Simulation summary

Formula	Space group	Theory	Width of hyperbolic range [eV]	Mean interband ε2 from 800 to 2500 nm
TaNbC2	R-3m	r²SCAN	0.00	20
LaMg4Zn2	Cmmm	r²SCAN	0.00	40
Hf4Ni2S	C2/m	r²SCAN	0.00	35
AgPtY	P-1	r²SCAN	0.00	30